First-principles data

Within r²SCAN, HfZrAl19B42 (#6) is found to have a mass density of 3.76 g/cc, a ΔE vs. competing phases of 47 meV per atom, an atomization energy per atom of 5.51 eV/atom and a N(E_F) of 0.14 per eV per atom. Sc2WRu5B2 (P4/mbm) was studied in r²SCAN, where its mass density equals 9.95 g/cc, its ΔE vs. competing phases equals -44 meV per atom, its atomization energy per atom equals 6.56 eV/atom and its N(E_F) equals 0.60 per eV per atom. Within r²SCAN, OsBeSi (Fdd2) is found to have a mass density of 11.10 g/cc, a ΔE vs. competing phases of -113 meV per atom and an atomization energy per atom of 6.04 eV/atom. ZrSeS (P-3m1) was studied in r²SCAN, where its mass density equals 4.41 g/cc, its ΔE vs. competing phases equals 6 meV per atom and its atomization energy per atom equals 5.39 eV/atom. Sc2Mo3O12 (scandium(III) molybdate) (#15) was studied in r²SCAN, where its mass density equals 4.62 g/cc and its atomization energy per atom equals 6.08 eV/atom. BaSrC3 (#8) was studied in r2SCAN+rVV10, where its mass density equals 4.61 g/cc, its ΔE vs. competing phases equals 25 meV per atom and its atomization energy per atom equals 5.61 eV/atom. Within r²SCAN, Pt2Cu (P-3m1) is found to have a mass density of 17.69 g/cc, an atomization energy per atom of 5.21 eV/atom and a N(E_F) of 0.979 per eV per atom. La4Be2Al2O11 (#5) was studied in r²SCAN, where its mass density equals 6.21 g/cc, its ΔE vs. competing phases equals 39 meV per atom and its atomization energy per atom equals 6.71 eV/atom. Within r²SCAN, Hf2TiO6 (#14) is found to have a mass density of 8.09 g/cc, a ΔE vs. competing phases of 27 meV per atom and an atomization energy per atom of 7.44 eV/atom. Rb3TlCu2Nb2O2Te6 (P21) was studied in r²SCAN, where its mass density equals 4.88 g/cc, its ΔE vs. competing phases equals 52 meV per atom and its atomization energy per atom equals 3.83 eV/atom. La4Cu3Si3HI (#156) was studied in r²SCAN, where its mass density equals 5.98 g/cc, its ΔE vs. competing phases equals 25 meV per atom, its atomization energy per atom equals 4.54 eV/atom and its N(E_F) equals 0.52 per eV per atom. Within r²SCAN, Fe2CoPd3 (#123) is found to have a mass density of 10.06 g/cc, a ΔE vs. competing phases of 46 meV per atom, an atomization energy per atom of 4.53 eV/atom and a N(E_F) of 0.54 per eV per atom. Within r²SCAN, BaTh2S4 (#63) is found to have a mass density of 6.23 g/cc, a ΔE vs. competing phases of 73 meV per atom, an atomization energy per atom of 5.89 eV/atom and a N(E_F) of 0.49 per eV per atom. Within r²SCAN, BaSi4O9 (#40) is found to have a mass density of 3.15 g/cc, a ΔE vs. competing phases of 20 meV per atom and an atomization energy per atom of 6.37 eV/atom. OsTe16S7O56 (#6) was studied in r2SCAN+rVV10, where its mass density equals 4.85 g/cc, its ΔE vs. competing phases equals 22 meV per atom and its atomization energy per atom equals 4.07 eV/atom. HfCoAs (#62) was studied in r²SCAN, where its mass density equals 11.81 g/cc, its ΔE vs. competing phases equals 46 meV per atom, its atomization energy per atom equals 5.42 eV/atom and its N(E_F) equals 0.10 per eV per atom.